First-principles data

compound, symmetry, functional, formation energy [eV atom⁻¹]
intermetallic Y2AgGa9, P4/mmm, r²SCAN, -0.3
Ce4 N3 O1, Cmmm, r²SCAN, -2.1